At the r²SCAN level, BaCrRuH6 in No. 131 shows a volume of 13.5 Å³ per atom.
At the r²SCAN level, Na2Cu4Hg2S5 in No. 42 shows a volume of 20.2 Å³ per atom.
At the r2SCAN+U level, scheelite-type ErCrO4 (remark: 4f moments left out; the magnetic order is undecided) shows a largest atomic moment of 0.80 μB, a magnetisation of 0.00 T and a lead of parallel spins over the best other order of -1 meV per magnetic atom.
According to r²SCAN, LuPtAs in No. 194 has a bulk modulus of 127 GPa.
According to HSE, PdAs2O6 in P-31m has a volume of 10.5 Å³ per atom.
At the r²SCAN level, double perovskite La2NiMoO6 shows a net moment of 0.00 μB per atom.
At the r2SCAN+rVV10 level, PdICl in P21/c shows an energy of formation of -0.45 eV per atom.
At the GGA-PBE level, LaMg2Si2 in No. 123 shows a density of 3.73 g/cm³, an energy above competing phases of -20 meV/atom, a cohesive energy of 3.75 eV/atom and a states at Fermi level of 0.32 per eV per atom.
At the r²SCAN level, ZrMnCoRh in F-43m shows a density of 8.41 g/cm³, a cohesive energy of 5.27 eV/atom and a states at Fermi level of 0.399 per eV per atom.
According to HSE, RbSnI3 in Pnma has a theoretical band gap of 1.36 eV.
According to r2SCAN+rVV10, VMoO5 in P4/n has a mean voltage with Li down to 0.05 V of 1.39 V, a capacity for Li down to 0.05 V of 1181 mAh/g and a change of volume with Li down to 0.05 V of 65 %.
According to r²SCAN, Li3AlTeO6 in No. 5 has a volume of 9.6 Å³ per atom.
At the r²SCAN level, spinel Ni3O4 shows a largest atomic moment of 1.70 μB, a magnetisation of 0.00 T, a size of the spin polarisation at Fermi level of 100 % and a lead of parallel spins over the best other order of -279 meV per magnetic atom.
At the r²SCAN level, TlGd3O6 in No. 12 shows a density of 8.88 g/cm³ and a cohesive energy of 6.10 eV/atom.
At the r²SCAN level, NaY3Zr2C4 in No. 166 shows a shear modulus of 25 GPa and a Young's modulus of 67 GPa.
At the r²SCAN level, Hf2Ti2Ag3 in I4/mmm shows a bulk modulus of 115 GPa.
At the r²SCAN level, NaBeSb in No. 187 shows an electronic permittivity by r2SCAN of 7.76.
According to r²SCAN, MnFe2O4 in No. 160 has a largest atomic moment of 3.83 μB, a magnetisation of 0.75 T, a size of the spin polarisation at Fermi level of 8 % and a lead of parallel spins over the best other order of -248 meV per magnetic atom. In the lab, MnFe2O4 (jacobsite, Fd-3m) shows a saturation magnetisation of 0.503 T. In the lab, MnFe2O4 (spinel, Fd-3m) shows an ordered moment of 4.6 μB (for Mn, 4.2 K, tetrahedral A-site average, about 81% Mn, rest Fe, neutron diffraction).
According to r2SCAN+U, Mn2Fe3Ti3O12 in No. 1 has a theoretical band gap of 1.26 eV.
According to r2SCAN+rVV10, Cu(IO3)2 in No. 4 has a theoretical least direct gap of 1.29 eV.
At the DD-r2SCANH with spin-orbit coupling level, Ag6ZrF14 in No. 12 shows a theoretical band gap of 1.32 eV.
According to DD-RSH-CAM, K2Mg3SiP4 in No. 21 has a theoretical excess of the least direct gap over the band gap by DD-RSH-CAM of 0.51 eV.
According to r2SCAN+U, LiFeO2 in Fd-3m has a density of 4.31 g/cm³. In the lab, LiFeO2 (cubic, Fm-3m) shows a density of 4.368 g/cm³ (single crystal).
According to r2SCANh, Be4In5Ir3S16 in No. 2 has a volume of 18.8 Å³ per atom.